Calculations on the (001) surface plane of tetragonal NpS2 in P4/nmm (22.4 Å slab) with DFT-r2SCAN yield a work function of 4.92 eV.
Calculations on the (11-20) surface plane of trigonal U2SbN2 in P-3m1 (3.8 Å slab) with DFT-PBEsol yield a magnetic moment of 0.60 μB per atom.
Calculations on trigonal ZrCrGe in P31m with DFT-PBEsol yield a density of states within about 0.4 eV of the Fermi level of 0.597 states/eV per atom, a spin polarisation near the Fermi level of 0.94 % and a largest spin moment on one atom of 1.742 μB.
With DFT-r2SCAN, we obtain for the (11-20) surface plane of trigonal Co2NiAl3 in P3m1 (8.1 Å slab) a density of states within about 0.2 eV of the Fermi level of 0.547 states/eV per atom, a spin polarisation near the Fermi level of -25.18 % and a largest spin moment on one atom of 1.921 μB.